| crystal | symmetry | case | method | remark | result |
|---|---|---|---|---|---|
| hydrolytic cleavage of the silicon–oxygen bond of the SiO₂ model compound Si(OH)₂F-OSi(OH)₃ by H2O in an aqueous medium | - | associative pathway in pure water, 6 extra explicit H2O | r2SCAN-D4/SMD//B3LYP-D4 | this method missed its lab check | Gibbs energy of the reactant complex relative to the separated reactants (25 °C) -14.3 kJ/mol; Gibbs energy of the first transition state relative to the separated reactants (Si-O forms, 25 °C) 22.1 kJ/mol; Gibbs energy of the first intermediate relative to the separated reactants (adduct, 25 °C) 15.7 kJ/mol; Gibbs energy of the second intermediate relative to the separated reactants (adduct, 25 °C) 24.0 kJ/mol; Gibbs energy of the third transition state relative to the separated reactants (H transfer, 25 °C) 29.0 kJ/mol; Gibbs energy of the third intermediate relative to the separated reactants (adduct, 25 °C) 33.2 kJ/mol |
| a-Si₃N₄ surface (4.3 NH₂ nm⁻², 4.3 NH nm⁻²) | - | band of the antisymmetric N-H stretch of NH2 bonded to Si (the lower in wavenumber of 2 such; one mode per cell) at the reacting site before the step N-H* + SiMe3(NMe2) → N-SiMe3* + HNMe2, cell area 1.2 nm² | r2SCAN+rVV10 | such values missed their lab check in r2SCAN+rVV10; one small patch, and a learned potential made the glass | harmonic wavenumber 3558 cm-1; anharmonic wavenumber (Morse estimate) 3401 cm-1; harmonic wavenumber with D in place of H 2619 cm-1 |
| β-Ga2O3 | C2/m | Li on Ga's site next to Ti on Ga's site, charge -1, on the Ga site with 6 O at 1.94 to 2.07 Å | DFT-r2SCAN | - | Bader charge of Ga (one atom 4.7 Å from the defect's centre) 2.00 e |
| CH₃N(CH₂)CH₃(ads) → CH₃N(CH)CH₃(ads) + H(ads) on Al/Cu-terminated θ-CuAl₂(101) | - | - | RPBE//rev-vdW-DF2 | - | activation barrier from the adsorbed reactant 0.95 eV |
| zinc-blende cadmium telluride | F4̄3m, #216 | Li_Cd defect | DD-RSH-CAM | a charge may not be stable; a further charge may be stable; this method missed its lab check | highest stable charge 1 e; lowest stable charge -1 e |
| α-alumina | - | nearest-neighbor Y_Al–Ge_Al pair, charge 0, spin 1/2, about C3 symmetry, nucleus: O with 2 Al at 1.83 to 1.85 Å, 1 Ge at 2.12 Å and 1 Y at 2.27 Å, 2.12 Å from the atom with the most spin, mean of 3 alike | r2SCAN on HSE06 geometries | this charge is never the stable one; in a test radical the isotropic part was over 25% off the all-electron value | isotropic ¹⁷O hyperfine coupling a -71.7 MHz; axial ¹⁷O hyperfine coupling b (A∥ = a + 2b) -11.2 MHz |
| (0001)-oriented wurtzite-type Ga₀.₆₇Sc₀.₃₃N between B-terminated ZrB₂(0001) electrodes at zero bias | - | abrupt-interface single-domain slab with 8 cation planes, minority cations forming ordered zigzag chains, film lattice imposed in plane on AlB₂-type ZrB₂ | r2SCAN+rVV10 | not checked against measurements | out-of-plane zero-field polarization of the structure in the film's middle (counted from the layered hexagonal structure) 119.0 μC/cm²; electric displacement field in the film's middle 122.0 μC/cm²; out-of-plane strain in the film's middle (relative to the bulk at the same in-plane lattice) 0.3 %; mean out-of-plane polar cation-anion offset in the bulk 0.58 Å |
| gas-phase adduct of VOCl₃ with N₂H₄ preceding protonolysis to VO(NH₂NH)Cl₂ and HCl | - | singlet spin state | PBE0-D3(BJ)//ωB97X-D3(BJ) | not checked against measurements | enthalpy at 298 K relative to the separated reactants -73.3 kJ/mol |
| reaction Al(EtCp)(CH3)2* → Al(EtCp)(CH3)* + CH3* on Al-terminated Ni2Al3(10-11) | - | - | harmonic transition-state theory on rev-vdW-DF2 | this method missed its lab check on barriers; an adsorbate's ring lies on the surface, and has nearly left its metal; the saddle has no imaginary mode on a rigid slab; the saddle is mainly another motion than the bond's breaking; further bonds break past the saddle | log10 of the forward rate constant in s⁻¹ (200 °C) 10.0; log10 of the forward rate constant in s⁻¹ (300 °C) 10.4; log10 of the forward rate constant in s⁻¹ (400 °C) 10.6; log10 of the backward rate constant in s⁻¹ (300 °C, per site at unit coverages) 8.8 |
| amorphous In-Ga-O with In:Ga = 1:5 | - | O atom (bonded to 1 In and 2 Ga; 2.39 Å from the defect) at an O vacancy (charge 0; the missing O was bonded to 1 In and 2 Ga; nearest metals Ga at 1.5 Å, In at 1.8 Å, Ga at 2.3 Å, Ga at 3.2 Å and Ga at 3.4 Å) | HSE06 on r2SCAN geometries | such values missed their lab check; a learned potential made the glass | quadrupole coupling C_Q of ¹⁷O 5.74 MHz |
| InGaZnO₄ (amorphous, low density, 4.75 g/cm³) | - | In atom (with a share of the trapped electrons; neighbours O at 2.13, 2.14, 2.14, 2.19 and 2.38 Å; nearest metal Zn at 2.88 Å; 2.39 Å from the defect) at an O vacancy holding one H (charge -1; as H on metal; the missing O was bonded to 2 In, 1 Ga and 1 Zn; nearest metals In at 1.7 Å, Ga at 2.0 Å, In at 2.4 Å, Zn at 2.7 Å and Zn at 3.4 Å) | DFT-r2SCAN | not checked against measurements; a learned potential made the glass; it may ionize in a larger cell; metals trap two of the electrons, and in HSE06 such forms are almost never as stable as charge +1; without the cell's charged background, about 0.2 eV higher per unit of positive charge; with the core hole its sign may differ | initial-state In 1s binding-energy shift (relative to its element's mean in the defect-free film) -0.07 eV; initial-state In 1s binding-energy shift (relative to the same atom without the defect) 0.16 eV |
| CF₂ adsorbed on Cu(100) with 0.5 ML Cl in fourfold hollow sites, c(2×2) | - | adsorbed without dissociation, 0.99/nm² | rev-vdW-DF2 | not checked against measurements; a bond of the surface opens | adsorption energy (negative if bound) -0.29 eV |
| Si(001)-2×1 with adsorbed H on all spectator sites | - | band of the Ge-N stretch of NH2 bonded to Ge (mixed with the wag of NH2 bonded to Ge; one mode per cell) at the reacting site after the step NH3(g) → NH2* + H* (at the two atoms of one dimer (bare Ge and bare Ge)), cell area 2.4 nm² | DFT-PBEsol | not checked against measurements; the product may have lower forms | infrared intensity (per cell, field normal to the surface) 0.1 km/mol |
| amorphous HfO₂ with a surface OH density of 6.7 nm⁻² | - | surface O atom (bonded to 2 H and Hf; donating an H bond to Cl, donating an H bond to O; 1.2 Å below the adsorbate-free surface's top heavy atom) beside intact adsorbed GaCl3, coverage = 0.84/nm2 | PBEsol ΔSCF on r2SCAN+rVV10 geometries | its lab check passed, but had no case like this; one small patch, and a learned potential made the glass; a bond of the surface opens | core-level O 1s binding energy (from the vacuum level of the adsorbate-free surface, calibrated to one measured line) 537.59 eV; core-level O 1s binding-energy shift (relative to the substrate's own line) 3.08 eV |
| gaseous SbMe2(NiPr2) | - | name: (diisopropylamido)dimethylantimony | binary-encounter-Bethe (BEB) theory on Hartree-Fock orbitals with an ωB97M-V threshold | not checked against measurements | total electron-impact ionization cross section at 8 eV 0.135 Å²; total electron-impact ionization cross section at 10 eV 0.917 Å²; total electron-impact ionization cross section at 12 eV 1.91 Å²; total electron-impact ionization cross section at 15 eV 4.29 Å²; total electron-impact ionization cross section at 20 eV 10.7 Å²; total electron-impact ionization cross section at 30 eV 19.9 Å² |
| IrSi | No. 62 | bismuth-for-iridium substitution | DFT-r2SCAN | - | Bader charge of Bi 0.48 e; magnetic moment of Bi 0 μB; relaxation volume 16.6 Å³; shortest Bi-Si distance 2.72 Å; shortest Bi-Ir distance 2.77 Å |
| isolated Ir adatom at a close-packed step edge of Pt(100) | - | - | transition-state theory on RPBE with r2SCAN+rVV10's prefactor | the same calculation in r2SCAN+rVV10 missed its lab check on barriers; the adatom is metastable, as it's lower once it enters or rearranges the surface; functionals disagree on its spin; the prefactor is assumed, and may be tenfold off | rate per path of descending the step by exchange (25 °C) 28000 s⁻¹; rate per path of descending the step by exchange (100 °C) 1.1e+06 s⁻¹; rate per path of descending the step by exchange (250 °C) 7.3e+07 s⁻¹; rate per path of descending the step by exchange (400 °C) 7.4e+08 s⁻¹ |
| ordered Hf₀.₅Zr₀.₅O₂ | P2₁, #4 | Fᵢ defect, atomically ordered alloy | DD-RSH-CAM | the guest may have taken a host atom's site; this charge state isn't settled | distance from the F atom to its nearest neighbour, Zr (charge +3) 2.20 Å |
| F-terminated Si₀.₅Ge₀.₅(100)-(2×1) with one F per dimer atom | - | etch step H(g) → H (on the site's neighbour Ge), with the surface's Ge-Ge parted (the first reaction of H• near the Ge-Ge back bond of (*Ge)(*Si)(*SiF)GeF), near the site: one Ge that starts bonded to Si at 2.37, Ge at 2.43, Ge at 2.45 and Ge at 2.45 Å, 1.22 nm² cell | HSE06-D3(BJ)//r2SCAN+rVV10 with a ωB97M-V cluster correction | not checked against measurements; one random arrangement of the alloy | reaction energy (from the separated reactants to the product) -1.05 eV |
| amorphous mixed oxide of indium, gallium and zinc in the atomic proportions 3:1:1 | - | O atom (bonded to 2 In and 2 Ga; 2.77 Å from the defect) at an O vacancy holding two H (charge +2; as one H on metal and a hydroxyl; the missing O was bonded to 1 In and 2 Ga; nearest metals Ga at 1.9 Å, Ga at 2.2 Å, In at 2.8 Å, In at 3.4 Å and In at 3.5 Å) | HSE06 on r2SCAN geometries | such values missed their lab check; a learned potential made the glass | quadrupole coupling C_Q of ¹⁷O 2.75 MHz |
| amorphous In-Zn-O with In:Zn = 1:2 | - | O atom (bonded to 1 In and 3 Zn; 3.09 Å from the defect) at an O vacancy holding one H (charge -1; as H on metal; the missing O was bonded to 4 Zn; nearest metals Zn at 1.6 Å, Zn at 1.6 Å, Zn at 1.8 Å, Zn at 2.1 Å and Zn at 3.3 Å) | HSE06 on r2SCAN geometries | such values missed their lab check; a learned potential made the glass; it may ionize in a larger cell; metals trap two of the electrons, and in HSE06 such forms are almost never as stable as charge +1 | quadrupole coupling C_Q of ¹⁷O 3.73 MHz |
| Mo₂C (dimolybdenum carbide) | Pbcn, #60 | ζ-Fe₂N-type, a shortest and b longest, slip plane (100), shear direction [001], other stresses zero | DFT-r2SCAN | - | distance between the Mo-C neighbours that the load stretches most (at 0% shear strain) 2.097 Å; distance between the Mo-C neighbours that the load stretches most (at 1.4% shear strain) 2.105 Å; distance between the Mo-C neighbours that the load stretches most (at 3.5% shear strain) 2.118 Å; distance between the Mo-C neighbours that the load stretches most (at 7% shear strain) 2.139 Å; distance between the Mo-C neighbours that the load stretches most (at 10.5% shear strain) 2.161 Å; distance between the Mo-C neighbours that the load stretches most (at 14% shear strain) 2.184 Å |
| α-cristobalite SiO2(101) with 4.9 single silanols per nm² | - | band of the rock of CH3 bonded to N (the highest in wavenumber of 3 such; 3 modes per cell) at the reacting site after the step O-SiMe3* + Sn(NMe2)4 → O-Sn(NMe2)3* + SiMe3(NMe2) (earlier: SiMe3(NMe2) binds at O-H and loses NMe2 as HNMe2), 1.6 nm² cell | r2SCAN+rVV10 | such values missed their lab check in r2SCAN+rVV10; the product may have lower forms | harmonic wavenumber (intensity-weighted mean) 1257 cm-1; harmonic wavenumber with D in place of H 1137 cm-1 |
| C (carbon) | Fd3̄m, #227 | Se_C defect, μ_tot(q = -1) = 1 μB, μ_tot(q = -2) = 0 μB, q = -1 in a metastable atomic configuration | DFT-r2SCAN | such barriers missed their lab check, and real ones can be far lower | classical capture barrier from the configuration-coordinate curves (electron capture at charge -1) 0.19 eV; Marcus capture barrier (electron capture at charge -1) 0.14 eV |